NiKSiO4 (P63, No. 173) / r²SCAN / largest local magnetic moment (spin contribution): 2.000 μB
Mn2Rb6O5 (C2/m, No. 12) / PBE+U / largest local magnetic moment (spin contribution): 4.420 μB